DFT results

compound; case; theory; distance from the Cl atom to its nearest neighbour, O (charge +5) [Å]; distance from the Cl atom to its nearest neighbour, O (charge +1) [Å]; distance from the Cl atom to its nearest neighbour, Nb (charge -1) [Å]
ζ-niobium pentoxide; interstitial chlorine (Cl_i); DD-RSH-CAM; 1.48; 1.65; 2.45